Within r²SCAN, InLi<sub>5</sub> (C2/m, no. 12) is found to have a magnetization M of 0.0 Bohr magnetons per atom. KAgIn2Te4 (I-4) was studied in r²SCAN+rVV10, where its magnetization M equals 0.0 Bohr magnetons per atom. Within r²SCAN+U, Li4Fe3O8 (P4132) is found to have a magnetization M of 0.0 Bohr magnetons per atom. Within r²SCAN+rVV10, Sr3Mn2ZnP4 (P3m1) is found to have a magnetization M of 0.0 Bohr magnetons per atom. Within PBE, UNi2P2 (I4/mmm, no. 139) is found to have a magnetization M of 0.0 Bohr magnetons per atom. Fe2VO5 (P4122) was studied in r²SCAN+U, where its magnetization M equals 0.0 Bohr magnetons per atom. Within r²SCAN+rVV10, RbGeIO<sub>6</sub> (P312, no. 149) is found to have a magnetization M of 0.0 Bohr magnetons per atom. Within r²SCAN+rVV10, BiInGe3Te5 (R3m) is found to have a magnetization M of 0.0 Bohr magnetons per atom. Within r²SCAN+U, TiRhMn<sub>2</sub>O<sub>6</sub> (P1, no. 1) is found to have a magnetization M of 0.0 Bohr magnetons per atom. Within r²SCAN, EuSbSiO<sub>6</sub> (P312, no. 149) is found to have a magnetization M of 0.7 Bohr magnetons per atom. FeTh<sub>3</sub> (Cmcm, no. 63) was studied in LDA, where its magnetization M equals 0.0 Bohr magnetons per atom. Rb3Bi (P63/m) was studied in r²SCAN, where its magnetization M equals 0.0 Bohr magnetons per atom. SbAsBr5F3 (P1) was studied in r²SCAN+D4, where its magnetization M equals 0.0 Bohr magnetons per atom. Within PBE, Cs7Ag3Sn4 (P-43m) is found to have a magnetization M of 0.0 Bohr magnetons per atom. GaCs<sub>6</sub>Sb<sub>3</sub> (P2<sub>1</sub>/m, no. 11) was studied in PBE, where its magnetization M equals 0.0 Bohr magnetons per atom. (PH<sub>2</sub>Cl)(PCl<sub>3</sub>)(POCl<sub>3</sub>)·H<sub>2</sub>O (P1, no. 1) was studied in r²SCAN+D4, where its magnetization M equals 0.0 Bohr magnetons per atom. Within PBE, copper manganese arsenide (P-62m, no. 189) is found to have a magnetization M of 0.0 Bohr magnetons per atom. MnLi<sub>2</sub>Si (P4/nmm, no. 129) was studied in r²SCAN, where its magnetization M equals 0.0 Bohr magnetons per atom. BaHfSe3 (Cmc21) was studied in r²SCAN+rVV10, where its magnetization M equals 0.0 Bohr magnetons per atom. Within r²SCAN, CoFeNbGe (F-43m, no. 216) is found to have a magnetization M of 0.5 Bohr magnetons per atom. Sc3Cu3Sb4 (I-43d) was studied in r²SCAN+rVV10, where its magnetization M equals 0.0 Bohr magnetons per atom. Within PBE, MgIn3 (Pm-3m) is found to have a magnetization M of 0.0 Bohr magnetons per atom. Ga<sub>2</sub>Si<sub>9</sub>O<sub>20</sub> (I-4, no. 82) was studied in r²SCAN, where its magnetization M equals 0.0 Bohr magnetons per atom. Within r²SCAN, BeCN2 (Pna21) is found to have a magnetization M of 0.0 Bohr magnetons per atom. Within r²SCAN+rVV10, Ag<sub>3</sub>Sm<sub>2</sub>RbSe<sub>5</sub> (Cmcm, no. 63) (remark: 4f moments left out) is found to have a magnetization M of 0.0 Bohr magnetons per atom. Within r²SCAN, VLaGe (I4/mmm, no. 139) is found to have a magnetization M of 0.0 Bohr magnetons per atom. Within r²SCAN+rVV10, Pb3Al2O5Cl2 (I213) is found to have a magnetization M of 0.0 Bohr magnetons per atom. IrFeP (Pnma, no. 62) was studied in r²SCAN, where its magnetization M equals 0.8 Bohr magnetons per atom. Within r²SCAN, Na3(HPO4)(H2PO4) (P1) is found to have a magnetization M of 0.0 Bohr magnetons per atom. Within PBE, GdMgRh2 (Fm-3m) is found to have a magnetization M of 0.0 Bohr magnetons per atom. Rh<sub>2</sub>CoTe<sub>4</sub> (C2/m, no. 12) was studied in PBE, where its magnetization M equals 0.2 Bohr magnetons per atom. MgCaTe<sub>2</sub> (I-42d, no. 122) was studied in HSEsol, where its magnetization M equals 0.0 Bohr magnetons per atom.